DFT results

Crystal  Symmetry  Functional  Result
Bi4O4TeSe  Cmmm  GGA-PBEsol  density 9.618 g/cm³; mean distance to the nearest neighbour 2.526 Å; lattice constant a 5.549 Å; lattice constant b 12.41 Å; lattice constant c 5.549 Å; mean distance from Se to its 20 nearest neighbours 3.587 Å
Zn<sub>3</sub>Sn<sub>2</sub>MgS<sub>3</sub>Se<sub>3</sub>  P31m, #157  GGA-PBE  density 4.197 g/cm³; mean distance to the nearest neighbour 2.506 Å; lattice constant a 6.859 Å; lattice constant c 7.681 Å; mean distance from Mg to its 4 nearest neighbours 2.613 Å; mean distance from Sn to its 4 nearest neighbours 2.873 Å
SrCaVTaO6  Pmmm  GGA-PBE  density 6.034 g/cm³; mean distance to the nearest neighbour 2.142 Å; lattice constant a 3.964 Å; lattice constant b 5.601 Å; lattice constant c 5.647 Å; mean distance from Sr to its 12 nearest neighbours 2.818 Å
cobalt iridium carbide Co<sub>3</sub>IrC  Pm-3m, #221  GGA-PBE  density 11.71 g/cm³; mean distance to the nearest neighbour 2.047 Å; lattice constant a 3.780 Å; mean distance from Co to its 2 nearest neighbours 1.890 Å; mean distance from Ir to its 2 nearest neighbours 2.673 Å